r2SCAN+rVV10 shifted to the HSE06 gap gives orthorhombic ZrI₂Cl (space group Amm2) a refractive index at a wavelength of 589 nm of 1.74.
r²SCAN predicts that TiP2S6 (space group Fdd2) has a one-dimensional rms displacement of Ti atoms at 0 K of 0.050 Å, a one-dimensional rms displacement of P atoms at 0 K of 0.052 Å and a one-dimensional rms displacement of S atoms at 0 K of 0.061 Å.
r2SCAN+rVV10 predicts that triclinic Li₂C₂N₈·2H₂O (space group P1̄) (at 300 K) has a median relaxation time τ of the heat carriers in the direction of maximum thermal conductivity of 9.9 ps.
r2SCAN+rVV10 gives orthorhombic KZnNpS₃ (space group Cmcm) a bandgap calculated with spin–orbit coupling (SOC) of 0.56 eV.
r²SCAN gives NaInGe₂O₆ pyroxene a one-dimensional rms displacement of Na atoms at 298 K of 0.132 Å, a one-dimensional rms displacement of In atoms at 298 K of 0.072 Å, a one-dimensional rms displacement of Ge atoms at 298 K of 0.072 Å and a one-dimensional rms displacement of O atoms at 298 K of 0.095 Å.
r²SCAN predicts that rhombohedral Pd₆PtGe₂ (space group R3̄m) has a Pt-site Vzz of 11.0 ×10²¹ V/m² and a Pt-site field-gradient asymmetry parameter of 0.00.
r2SCAN + SOC predicts that tetragonal NbMn₃Pd₁₂ (space group P4/mmm) has a MAE/V of 0.12 MJ/m³, an anisotropy energy E_ani of 0.062 meV per magnetic atom, a magnetocrystalline anisotropy field μ₀H_A of 0.45 T, a magnetic hardness parameter of 0.57 and an upper bound on (BH)_max of 96 kJ/m³.
r2SCAN + SOC gives RhPd14Cu (space group Amm2) an orbital magnetic moment of rhodium with spins along the b axis of 0.111 μ_B, an orbital moment per Rh atom (M ∥ a) of 0.131 μ_B and an orbital moment per Cu atom (M ∥ a) of 0.005 μ_B.
HSE06 predicts that monoclinic AgCu₄F₈ (space group C2/m) has a calculated VBM–CBM gap of 0.2 eV.
r2SCAN+rVV10 gives orthorhombic AgHgSI (space group P2₁2₁2₁) a Hg-site Vzz of -64.5 ×10²¹ V/m², a Hg-site field-gradient asymmetry parameter of 0.04, a magnitude of the Hg quadrupole coupling constant of 603 MHz and a highest NQR transition frequency for Hg of 302 MHz.
r2SCAN + SOC predicts that Mo2Cr (space group Cmcm) has an orbital magnetic moment of chromium with spins along the b axis of -0.004 μ_B and an orbital moment per Cr atom (M ∥ a) of -0.005 μ_B.
HSE06 + SOC gives tetragonal BaMg₂Sn₂ (space group P4/nmm) an undoped electrical conductivity over relaxation time along the c axis at 300 K of 6.0 ×10¹⁸ per Ω m s, an undoped electrical conductivity over relaxation time along the c axis at 600 K of 6.6 ×10¹⁸ per Ω m s and an undoped electrical conductivity over relaxation time along the c axis at 900 K of 7.1 ×10¹⁸ per Ω m s.
r2SCAN + SOC predicts that tetragonal TiFeCoZn (space group P4̄m2) has a MAE/V of -0.28 MJ/m³ and an anisotropy energy E_ani of -0.045 meV per magnetic atom.
r²SCAN predicts that orthorhombic La₂PtGa₅ (space group Cmcm) has a Pt-site Vzz of 40.1 ×10²¹ V/m² and a Pt-site field-gradient asymmetry parameter of 0.38.
r²SCAN gives tetragonal Mg₂Ir₅AlP₂ (space group P4/mbm) a T_lum (film thickness 10 nm) of 31 %.
r2SCAN + SOC gives tetragonal Co₂AlB₂ (space group P4/mbm) a MAE/V of 0.047 MJ/m³ and an anisotropy energy E_ani of 0.0063 meV per magnetic atom.
r2SCAN+rVV10 with HSE06 band edges predicts that Mn on In's site in Ag2In2Te3S (space group C2) (in the growth that favours it most) has a formation energy in the 0 charge state with the Fermi level at the valence band maximum of 1.19 eV and a formation energy in the -1 charge state with the Fermi level at the valence band maximum of 1.37 eV.
r2SCAN+rVV10 with HSE06 band edges predicts that Ba₂ZnO₃(010) on a rhombohedral GeTe(112̄0) substrate (remark: this method missed its lab check) has a valence band step from GeTe to Ba₂ZnO₃ of -0.29 eV.
r2SCAN+rVV10 shifted to the HSE06 gap predicts that NaAuPaTe3 (space group P21/m) has a calculated excess of the optical onset over the energy gap of 0.16 eV, an optical absorption edge at 10 μm⁻¹ (direct transitions only) of 2.23 eV, a direct absorption coefficient at 589 nm of 8.0 per μm and an ideal solar conversion efficiency of a 0.5 micron thick PV cell without phonon-assisted absorption of 22.2 %.
r2SCAN + SOC predicts that orthorhombic V₆WFe₅ (space group Immm) has a MAE/V of 0.23 MJ/m³, an anisotropy energy E_ani of 0.020 meV per magnetic atom, a magnetocrystalline anisotropy field μ₀H_A of 2.1 T, a magnetic hardness parameter of 2.00 and an upper bound on (BH)_max of 14 kJ/m³.
r2SCAN + SOC gives tetragonal Sr₂EuAsCl₃ (space group P4/mmm) a MAE/V of -0.73 MJ/m³ and an anisotropy energy E_ani of -0.99 meV per magnetic atom.
r2SCAN + SOC predicts that tetragonal MnSbF₄ (space group I4₁/amd) has an orbital magnetic moment of manganese with spins along c of 0.003 μ_B, an orbital moment per Mn atom (M ∥ a) of 0.001 μ_B and an orbital moment per Sb atom (M ∥ a) of -0.056 μ_B.
r²SCAN gives rhombohedral Sc₃IrO (space group R3̄c) a magnitude of the Ir quadrupole coupling constant of 610 MHz and a highest NQR transition frequency for Ir of 305 MHz.
r2SCAN+rVV10 predicts that CdSnAs₂(100) on a MgGeAs₂(001) substrate (remark: not checked against measurements) has a valence band step from MgGeAs₂ to CdSnAs₂ of 0.18 eV.